bare Cu(111), reaction [C6H6N]* + Ir(MeCp)(chd) → MeCp* + [C6H6N]Ir(chd) (Ir(MeCp)(chd) = (1,3-cyclohexadiene)(methylcyclopentadienyl)iridium) at a full inhibitor layer of aniline (bound by aniline → C6H6N* + ½ H2; 5.4 per nm²), less one molecule per cell,, 1.48 nm² cell, gas at 10 Pa by transition-state theory on rev-vdW-DF2//r²SCAN+rVV10 (remark: not checked against measurements; an inhibitor lifts off the surface, over an unknown barrier; from a constrained structure, not a true saddle; includes a rearrangement of the surface; the products lie above the transition state; the top may be a constrained point on the way into the layer; with estimated vibrations) -> log10(net TOF / s⁻¹) at 150 °C, without competing reactions -24.1, log10(net TOF / s⁻¹) at 250 °C, without competing reactions -19.1, log10(net TOF / s⁻¹) at 350 °C, without competing reactions -15.9
non-crystalline HfO2 with 6.7 surface OH groups per square nanometer, reaction Hf(NMe2)4 → HfC8H24N4(H)* (in which the surface's O-H bond parts, with what it took from the surface in brackets; Hf(NMe2)4 = tetrakis(dimethylamido)hafnium) at a full inhibitor layer of benzoic acid (bound by PhCOOH + OH* → C7H5O2* + H2O; 5.0 per nm²), 1.19 nm² supercell, gas pressure 10 Pa by transition-state theory on HSE06-D3(BJ)//r²SCAN+rVV10 (remark: not checked against measurements; a surface atom is drawn up, over an unknown barrier; from a constrained structure, not a true saddle; one patch of a glass that a learned potential made; the final products' energy is unknown; with estimated vibrations) -> log10(net TOF / s⁻¹) at 150 °C, without competing reactions -46.1, log10(net TOF / s⁻¹) at 250 °C, without competing reactions -38.3, log10(net TOF / s⁻¹) at 350 °C, without competing reactions -33.0